Calculations on PdSnS$_{4}$ (R-3m) with r2SCAN+rVV10 yield an E$_{form}$ of -0.4 eV/atom.
Calculations on Zn2Al7Zr21N33 (Cm) with r²SCAN yield a mean atomic volume of 12 A^3/atom.